Simulation summary

Q: What does vdW-DF2 give for the Y6Au5Sn(010) surface [Cmmm, No. 65] (film thickness 22.8 Å)?
A: The computed band gap is 0.0 eV.

Q: What does PBEsol give for neutral interstitial Ba (Ba_i) in Ba5Ga5Sn [P-6m2, No. 187] (33 atoms per supercell, pure elements as reference)?
A: The formation energy is 2.0 eV.

Task: estimate the MACE-MPA-0 (machine-learned potential) result for the (100) surface of TiRu4Ge3 [I4/mmm] (10.6 Å film).
Answer: surface energy 1.6 J/m²

Q: What does r²SCAN give for Ba2CdSb2 [Ibam, No. 72]?
A: The lattice constant a is 7.402 Å, the lattice constant b is 14.45 Å and the lattice constant c is 7.175 Å.

Q: What does HSEsol give for a neutral N vacancy (site 2 of 3) in Ga4N3As [Pmn21] (32-atom cell)?
A: The density of states within about 0.4 eV of the Fermi level is 0.108 states/eV per atom.

Task: estimate the r²SCAN result for VNi5 [C2/m, No. 12].
Answer: formation energy -0.1 eV per atom

Q: What does AM05 give for Rh14SiGe [Fmm2, No. 42]?
A: The density of states within about 0.4 eV of the Fermi level is 1.296 states/eV per atom.

Q: What does HSE06 give for a P substitutional on B (P_B) in Sr2Pt6BSb [R-3m, No. 166] (on 1 of 4 sublattice sites)?
A: The substitution energy is 0.2 eV.

Task: estimate the r2SCAN+rVV10 result for a Ca substitutional on Ba (Ca_Ba) in BaTiBi3 [P6_3/mmc, No. 194] (on 1 of 6 sublattice sites).
Answer: density of states within about 0.4 eV of the Fermi level 0.591 states/eV per atom

Q: What does HSE06 give for Ni substituting for Cu in AuCu3 [P63/mmc] (1 in 18)?
A: The density of states within about 0.4 eV of the Fermi level is 0.245 states/eV per atom.

Q: What does PBEsol give for Ti12NiAl3 [P4/mmm, No. 123]?
A: The density of states within about 0.4 eV of the Fermi level is 1.226 states/eV per atom.

Task: estimate the r2SCAN+D3(BJ) result for the (101) surface of CuAlSe2 [P42/m] (16.7 Å film).
Answer: computed smallest direct gap 2.348 eV
In the lab, bulk CuAlSe2 (chalcopyrite, I-42d) shows a band gap of 2.67 eV (298 K).

Q: What does LDA give for an Ir substitutional on Si (Ir_Si) in hexagonal YSi2 (6.25% Ir doping)?
A: The density of states within about 0.4 eV of the Fermi level is 0.404 states/eV per atom.

Task: estimate the r²SCAN result for a P substitutional on O (P_O) (site 1 of 9) in La4LuScO9 [Cm, No. 8] (on 1 of 18 sublattice sites).
Answer: substitution energy 5.2 eV

Task: estimate the PBEsol result for the GdPdTl(10-10) surface [P-62m, No. 189] (film thickness 20.0 Å).
Answer: density of states within about 0.2 eV of the Fermi level 0.860 states/eV per atom, spin polarisation near the Fermi level -19.78 % and largest spin moment on one atom 7.006 μB

Task: estimate the PBEsol result for Al5AsTe3Se [Imm2, No. 44].
Answer: density of states within about 0.4 eV of the Fermi level 0.335 states/eV per atom and highest zone-centre vibration of the computed cell 270.8 cm⁻¹

Task: estimate the r²SCAN result for Cs2K4I5Br [Amm2, No. 38].
Answer: mean electron effective mass 0.37 electron masses

Task: estimate the r²SCAN result for the Mg2Au2Ag3(100) surface [C2/m, No. 12] (film thickness 13.2 Å).
Answer: density of states within about 0.2 eV of the Fermi level 0.273 states/eV per atom

Q: What does vdW-DF2 give for a neutral Nb-on-Te antisite (4-fold site) in NbCoTe2 [P3m1] (36-atom cell, from the pure elements) (remark: doubtful: it includes the strain energy of another functional's geometry)?
A: The formation energy is 3.6 eV.

Task: estimate the HSE06 result for a sheet of InCrS3.
Answer: electron affinity 4.7 eV

Task: estimate the HSE06 result for MgLa2HfO6 [P2_1/c, No. 14].
Answer: lattice constant a 5.645 Å, lattice constant b 5.769 Å and lattice constant c 9.820 Å

Q: What does r²SCAN give for a neutral P antisite on the As site (P_As) (next to 4 In) in In3Ga3P4As2 [Pmm2, No. 25] (24 atoms per supercell, pure elements as reference)?
A: The formation energy is -0.1 eV.

Q: What does r²SCAN give for the La3AuGa2(110) surface [P4/mmm, No. 123] (film thickness 10.6 Å)?
A: The surface energy is 0.8 J/m².

Q: What does PBEsol give for the BaSr2Zn4(100) surface [Immm, No. 71] (film thickness 6.6 Å)?
A: The surface energy is 0.6 J/m².